Q: What does PBEsol+D3(BJ) give for Ba4Ga4Al3Si (space group No. 121) (remark: doubtful: it includes the strain energy of another functional's geometry)?
A: The ΔE_mix vs. P4/nmm BaGaAl and P4/nmm BaGaSi is 13.83 meV/atom.